Task: estimate the r²SCAN result for ScZrAu2 (space group P4/mmm).
Answer: lightness (L*) 72, a* coordinate in CIELAB color space 4, b* 16 and colour coordinate C* (CIELAB) 17

Q: What does r²SCAN give for FeWTa2 (space group Fm-3m)?
A: The D(EF) with spin-orbit interaction is 0.61 per eV per atom and the spin-orbit-corrected cohesive energy E_coh is 6.82 eV/atom.

Task: estimate the r²SCAN result for Zn2Rh4FeGe (space group P4/mmm).
Answer: d(log moment)/d(log volume) 0.35 and bulk modulus 212 GPa

Q: What does HSE06 give for CrK4S4 (space group P4_2/nmc)?
A: The calculated bandgap is 2.19 eV.

Q: What does r2SCAN+rVV10 give for Bi2MgCa (space group P4/nmm)?
A: The mean atomic volume is 29.4 Å3/atom.

Task: estimate the r²SCAN result for SrCeTcN4 (space group P21/m).
Answer: effective mass mn* for electrons 2° away from the c axis 1.2 m₀, me*[010] 2.1 m₀ and effective mass of electrons at an angle of 2° to the normal of the (100) plane 5.2 m₀

Q: What does r²SCAN give for SnCrMg14 (space group Amm2)?
A: The net magnetic moment μ is 0.00 Bohr magnetons per atom.

Task: estimate the r2SCAN+rVV10 result for C17H9Cl2NO3Zn (space group P-1).
Answer: average QTAIM atomic volume of N 13.3 Å^3, average QTAIM atomic volume of H 6.2 Å^3, average QTAIM atomic volume of Zn 11.1 Å^3, average QTAIM atomic volume of C 9.3 Å^3, average QTAIM atomic volume of O 15.2 Å^3 and average QTAIM atomic volume of Cl 33.2 Å^3

Task: estimate the r²SCAN result for Sn2CuMgLa (space group I-4m2).
Answer: average interband ε₂ between 800 and 2500 nm 22

Q: What does r²SCAN give for Nb14PtSn (space group Cmmm)?
A: The C_abs/V of a small sphere in water (400–700 nm) is 13 μm²/μm³ and the C_abs/V of a small sphere in water (700–1350 nm) is 3.5 μm²/μm³.

Q: What does r2SCAN + SOC give for Ta2CaO6 (space group P4_2/mnm)?
A: The valence-band spin-splitting energy is 0.00 meV, the linear-in-k valence-band spin-splitting parameter is 0.00 eV Å, the spin splitting ΔCB is 0.00 meV and the k-linear conduction-band spin-splitting coefficient is 0.00 eV Å.

Q: What does r²SCAN give for FeCo5Ga2 (space group I4/mmm)?
A: The C11 is 331 GPa, the C12 is 64.9 GPa, the C13 is 142 GPa, the C33 is 257 GPa, the C44 is 126 GPa and the C66 is 54.8 GPa.

Task: estimate the r2SCAN+rVV10 result for NiLa2Te (space group R-3m).
Answer: Te 5s orbital occupancy per atom 1.6, normalized first moment of the occupied Te 5s projected density of states about EF -11.40 eV, Te 5p orbital occupancy per atom 4.4 and normalized first moment of the occupied Te 5p projected density of states about EF -3.10 eV

Task: estimate the HSE06 result for Co5CrO12 (space group P-1).
Answer: magnitude of the largest Cr magnetic moment within atomic spheres 1.67 μ_B and magnitude of the largest Co magnetic moment within atomic spheres 1.06 μ_B

Task: estimate the r²SCAN result for Ca2Pt3InGa4 (space group P-4m2).
Answer: reflectance at 450 nm 52 %, reflectance at 550 nm 61 %, reflectance at 633 nm 68 % and reflectance at 650 nm 68 %

Task: estimate the r²SCAN result for SrTeO4 (space group P2/c).
Answer: effective mass of electrons 0.58 m₀

Q: What does r²SCAN give for Sr2PdPt2 (space group C2/c)?
A: The ħω_p (intraband, unscreened) is 2.80 eV, the minimum Drude plasma frequency over polarization directions is 2.29 eV, the ħω of the lowest plasmon is 7.50 eV, the solar absorptivity of the opaque material is 51 %, the visible light transmission (VLT) through a 10 nm film is 33 % and the hyperbolic window width is 0.00 eV.

Task: estimate the r2SCAN+rVV10 result for C19H14NP (space group P-1).
Answer: C44 4.4 GPa, C55 5.5 GPa, C66 3.6 GPa, C14 2.2 GPa, C15 -1.5 GPa and C16 -1.7 GPa

Q: What does r2SCAN+rVV10 give for C10H12N2O3 (space group P2_1)?
A: The N 2p orbital occupancy per atom is 3.9 and the N 2p-band center vs. VBM (occupied states) is -5.40 eV.

Q: What does r²SCAN give for HfY4As5 (space group I4/m)?
A: The DOS at EF is 0.20 per eV per atom.

Q: What does r2SCAN+U give for Sr3Fe2O6 (space group R-3c)?
A: The average Bader charge of Sr is 1.58 e, the average Bader charge of Fe is 1.81 e and the average Bader charge of O is -1.39 e.

Q: What does r2SCAN + SOC give for AuCuNa4As2 (space group C2/m)?
A: The valence-band spin-splitting energy is 0.00 meV, the linear-in-k valence-band spin-splitting parameter is 0.00 eV Å, the spin splitting ΔCB is 0.00 meV and the k-linear conduction-band spin-splitting coefficient is 0.00 eV Å.

Q: What does r²SCAN give for Ru3K2O8 (space group C2/m)?
A: The effective mass of electrons is 6.40 m₀.

Q: What does r²SCAN give for Co9ScLa2 (space group R-3m)?
A: The net magnetic moment μ is 1.01 Bohr magnetons per atom.